monoclinic ZrO2 [P21/c], Ir on Zr's site, charge -1 by DFT (r2SCAN) → mean Bader charge per atom for 2 Zr atoms lying 3.4 Å from the defect center 2.66 e, Bader charge on a single O atom at 3.4 Å from the defect centre -1.30 e, Bader charge on a single Zr atom at 3.6 Å from the defect centre 2.67 e, Bader charge on a single Zr atom at 3.7 Å from the defect centre 2.65 e, Bader charge on a single O atom at 3.7 Å from the defect centre -1.30 e, Bader charge on a single Zr atom at 3.8 Å from the defect centre 2.65 e